compound & space group & system & method & remark & result \\
\hline
hexagonal gallium nitride & - & rhenium at the gallium position, charge +2, spin 1, about C3v symmetry, nucleus: N with 1 Re at 1.92 Å and 3 Ga at 2.02 to 2.04 Å, 1.92 Å from the atom with the most spin, mean of 3 alike & hybrid DFT (HSE06) & - & ¹⁴N isotropic hyperfine coupling constant -1.56 MHz; ¹⁴N anisotropic hyperfine constant b (A∥ = a + 2b) -1.36 MHz; ¹⁴N NQCC 0.35 MHz; asymmetry parameter of the electric-field-gradient (EFG) tensor 0.88; N↑ − N↓ in the atom's Voronoi cell 0.085 electrons; PAW-sphere s spin population of the atom -0.001 electrons \\
2H-aluminum nitride & - & lithium at the aluminum position paired with scandium at the aluminum position, charge 0, spin 1, about Cs symmetry, nucleus: N with 2 Al at 1.83 Å, 1 Li at 1.96 Å and 1 Sc at 2.02 Å, 3.17 Å from the atom with the most spin & r2SCAN on HSE06 geometries & in a test radical the isotropic part was over 25% off the all-electron value & ¹⁴N isotropic hyperfine coupling constant 8.52 MHz; ¹⁴N anisotropic hyperfine constant b (A∥ = a + 2b) 4.79 MHz \\
BN & F-43m & vacancy of B next to interstitial H, charge -1, spin 1/2, about Cs symmetry, nucleus: N with 3 B at 1.52 to 1.53 Å, with the most spin & PBEsol on HSE06 geometries & - & ¹⁴N isotropic hyperfine coupling constant 28.4 MHz; ¹⁴N anisotropic hyperfine constant b (A∥ = a + 2b) 25.0 MHz; ¹⁴N NQCC 1.07 MHz; N↑ − N↓ in the atom's Voronoi cell 0.461 electrons \\